r2SCAN+SOC run on HfAuZn4 (P6/mmm, hexagonal), V_Au^{0}, 36-atom cell finished: density of states within about 0.4 eV of the Fermi energy = 0.348 states/eV per atom
PBEsol+DMFT run on CoPdNi (C2/m), (100) surface, 5.3 Å film finished: highest long-lived on-site d-electron moment in the paramagnetic (PM) phase = 1.638 Bohr magnetons, maximum short-time (τ = 0) d-shell moment = 1.881 Bohr magnetons
r²SCAN run on LuScO2(11-20) slab (R-3m, rhombohedral), 8.6 Å film finished: electron work function = 2.61 eV
r²SCAN run on Ru2Rh2Co3(11-20) slab (R3m, rhombohedral), 6.5 Å film (remark: doubtful) finished: average nearest-neighbor distance = 2.451 angstrom, film thickness (nucleus to nucleus) = 5.172 angstrom, closest atom–atom distance = 2.308 angstrom